We ran DFT-r2SCAN on Ni2ZrAl (Fm-3m) and found that its N_3d(EF) of Ni in states/(eV·Ni atom) is 0.82, its N_4d(EF) of Zr in states/(eV·Zr atom) is 0.85 and its N_3p(EF) of Al in states/(eV·Al atom) is 0.42.